Calculated properties

Ta in Im-3m, In migration by the vacancy mechanism, path: the lowest for long-range travel, on Ta's site, paired with a vacancy of Ta
functional: r2SCAN meta-GGA
activation barrier for hopping: 0.97 eV

dissociation of adsorbed H₂O into adsorbed OH and H on F-precovered Mo(321) (10.8 F atoms per nm²), periodic surface cell of 1.11 square nanometres
functional: rev-vdW-DF2
remark: this method missed its lab check on clean surfaces' barriers; the barrier may be too high, as the path starts above the reactants' lowest state; the layer rearranges into a higher form than its reference, and a lower one may exist
Ea from the adsorbed reactant: 0.74 eV
reverse activation barrier from the separately adsorbed products: 1.58 eV
ETS − E(gas-phase reactant): 0.31 eV

gaseous GaMe3(C2H4), name: (ethylene)trimethylgallium
functional: binary-encounter-Bethe (BEB) theory on G0W0 levels//ωB97X-D3(BJ)
remark: not checked against measurements
electron-impact ionisation rate coefficient for Maxwellian electrons at kT = 2 eV: 4.9e-16 m³/s
electron-impact ionisation rate coefficient for Maxwellian electrons at kT = 3 eV: 3.9e-15 m³/s
electron-impact ionisation rate coefficient for Maxwellian electrons at kT = 5 eV: 2.6e-14 m³/s
electron-impact ionisation rate coefficient for Maxwellian electrons at kT = 10 eV: 1.3e-13 m³/s

C_O with added H near the a-Al₂O₃/a-InGaZn₄O₇ interface, 1.9 Å from interface 1 on the amorphous InGaZn₄O₇ side
functional: HISS
remark: one site in one model; a metastable level in HSE06; the passivant doesn't stay bonded at the defect; its depth differs with its charge; the same calculation in HSE06 missed its lab check
Et − Ev (+2/+1), a-InGaZn₄O₇: 2.20 eV